DFT results

Q: What does PBEsol give for 9R-Si [R-3m]?
A: The PBEsol orientation-averaged coefficient of linear thermal expansion α at 300 K in the full quasiharmonic approximation is 2.4 10⁻⁶/K, the absolute ratio of negative- to positive-Grüneisen mode contributions to thermal expansion at 300 K (PBEsol) is 43 %, the lowest principal value of the thermal expansion tensor at 300 K from PBEsol is 2.3 10⁻⁶/K and the largest principal CTE at 300 K from PBEsol is 2.5 10⁻⁶/K.
Experiment gives Si (phase not stated) a linear thermal expansion coefficient of 2.6 10⁻⁶/K (thermally oxidized Si substrate).

Task: estimate the PBEsol result for NiZn2 [Cmcm].
Answer: PBEsol orientation-averaged coefficient of linear thermal expansion α at 300 K in the full quasiharmonic approximation 17.4 10⁻⁶/K, absolute ratio of negative- to positive-Grüneisen mode contributions to thermal expansion at 300 K (PBEsol) 0.00 %, lowest principal value of the thermal expansion tensor at 300 K from PBEsol 7.4 10⁻⁶/K and largest principal CTE at 300 K from PBEsol 20.6 10⁻⁶/K

Task: estimate the PBEsol result for takedaite (Ca₃(BO₃)₂).
Answer: PBEsol orientation-averaged coefficient of linear thermal expansion α at 300 K in the full quasiharmonic approximation 19.7 10⁻⁶/K and absolute ratio of negative- to positive-Grüneisen mode contributions to thermal expansion at 300 K (PBEsol) 0.00 %

Task: estimate the PBEsol result for UCoC₂ [P4/nmm].
Answer: PBEsol orientation-averaged coefficient of linear thermal expansion α at 300 K in the full quasiharmonic approximation 6.5 10⁻⁶/K and absolute ratio of negative- to positive-Grüneisen mode contributions to thermal expansion at 300 K (PBEsol) 0.00 %

Task: estimate the PBEsol result for Co₄Zn₉ [I-43m].
Answer: PBEsol orientation-averaged coefficient of linear thermal expansion α at 300 K in the full quasiharmonic approximation 16.0 10⁻⁶/K and absolute ratio of negative- to positive-Grüneisen mode contributions to thermal expansion at 300 K (PBEsol) 0.00 %

Task: estimate the PBEsol result for Na₅Sr₆Mg₇ [P-3m1].
Answer: PBEsol orientation-averaged coefficient of linear thermal expansion α at 300 K in the full quasiharmonic approximation 33.9 10⁻⁶/K and absolute ratio of negative- to positive-Grüneisen mode contributions to thermal expansion at 300 K (PBEsol) 0.00 %

Task: estimate the PBEsol result for Sc₃TiCo₄ [Im-3m].
Answer: PBEsol orientation-averaged coefficient of linear thermal expansion α at 300 K in the full quasiharmonic approximation 9.1 10⁻⁶/K and absolute ratio of negative- to positive-Grüneisen mode contributions to thermal expansion at 300 K (PBEsol) 0.00 %